First-principles data

formula & symmetry & system & method & remark & result \\
\hline
Mg3WN4 & Pmn21 & - & r²SCAN & - & enthalpy of formation -1.08 eV atom⁻¹ \\
MgHgTe₂ (magnesium mercury telluride) & R3m & - & G0W0 with spin-orbit coupling & - & theoretical band-gap energy 0.96 eV \\
TaWB (tantalum tungsten boride) & Fmmm & - & r²SCAN & - & theoretical band-gap energy 0.00 eV \\
La₂Ga₄O₉ (lanthanum gallium oxide) & Pbam & (010) slab & r2SCAN+rVV10 & a learned potential puts a cut that couldn't be used 0.28 J/m² lower; the crystal distorts in a learned potential & electron affinity (semilocal DFT) 0.83 eV; semi-local DFT ionization potential (IP) 4.33 eV \\
Mg₇CdTa₁₆O₄₈ (magnesium cadmium tantalum oxide) & Fmmm & (113) slab & r²SCAN & - & surface energy per unit area 1.49 J/m2 \\
YCoNi & Imma & (121) surface & r²SCAN & - & electron work function 3.38 eV \\
MnSc₇V₈O₃₂ (manganese scandium vanadium oxide) & P1 & - & r²SCAN & - & mass per unit volume 4.28 g/cc; decomposition energy ΔEd (compound minus competing phases) 46 meV/atom; energy of cohesion 6.32 eV atom⁻¹ \\
Y3Au4Ga7 & C2/m & - & r²SCAN & - & mass per unit volume 9.60 g/cc; decomposition energy ΔEd (compound minus competing phases) 2 meV/atom; energy of cohesion 3.95 eV atom⁻¹; density of states at the Fermi level 0.28 per eV per atom \\
Ca₅ZnO₆ (calcium zinc oxide) & C2/m & - & r²SCAN & - & mass per unit volume 3.83 g/cc; decomposition energy ΔEd (compound minus competing phases) 58 meV/atom; energy of cohesion 5.31 eV atom⁻¹ \\
rock-salt YS & Fm-3m & - & r²SCAN & - & enthalpy of formation -2.26 eV atom⁻¹ \\
BaCu₃O₄ (barium copper oxide) & Cmmm & neutral oxygen vacancy & r²SCAN & - & vacancy-induced Δμ_tot 0.00 μ_B \\
PtIn₈(PF₆)₇F₆ & P1 & - & r²SCAN & the magnetic order is undecided & largest local moment 0.20 μ_B; spontaneous magnetization 0.01 T \\